Simulation summary

[DFT-PBEsol] In3PSb2 (Cm), (010) surface, 6.7 Å film: conduction band minimum below the vacuum level = 4.50 eV
[DFT-PBEsol] CsCl-type FeSi, Fe-site Ga, 1 in 16: ΔE_sub = 4.13 eV
[r2SCAN+SOC] Ta3Mo (Immm), neutral Ta vacancy (site 2 of 2), 36-atom cell: density of states within about 0.4 eV of the Fermi energy = 0.924 states/eV per atom
[PET-OMat-S (machine-learned potential)] Y2RhNiAl (Imm2), (100) face, 8.2 Å film: E_surf = 1.30 J/m²
[DFT-PBEsol] Ti2VCN2 (I4/mmm), (110) face, 8.3 Å film: density of states within about 0.2 eV of the Fermi energy = 0.491 states/eV per atom
[DFT (r2SCAN)] Sc2Cu4Ga3Al (P-4m2), Zn substituting for Cu (site 1 of 3), 1 in 16: cell parameter a = 3.910 Å, c-axis lattice parameter = 10.30 Å, mean distance between the dopant and its 4 nearest neighbours = 2.470 Å, relative variation of the volume per atom = 0.450 %
[r2SCAN+D3(BJ)] ordered Hf0.5Zr0.5Se1.25Te0.75 (P3m1), neutral Hf-on-Zr antisite (site 1 of 2), 36-atom cell: density of states within about 0.4 eV of the Fermi energy = 0.184 states/eV per atom
[hybrid DFT (HSE06)] Ti2Cr2GaS8 (Imm2), neutral Ga-on-Cr antisite, 26-atom cell, from the pure elements (remark: doubtful: it includes the strain energy of another functional's geometry): E_form = 1.27 eV
[DFT-PBEsol] La3AuS6 (P-1), (110) surface, 14.2 Å film (remark: doubtful: the cells may differ in a second way, such as a distortion that only some of them made, so their differences needn't come from the stated change): E_surf = 0.56 J/m²
[DFT (r2SCAN)] Ba2Mg2Sb2O (P63/mmc), neutral vacancy on the O sublattice, 42-atom cell, from the pure elements: E_form = 5.89 eV
[SCAN+rVV10] AgCu2BiF8 (I422), neutral vacancy on the F sublattice, 24-atom cell: total spin moment per cell = 3 μB, max. atomic spin moment ms = 0.751 μB
[DFT (r2SCAN)] BaCu2In (R-3m), In-site Sn, 1 in 8: ΔE_sub = -0.37 eV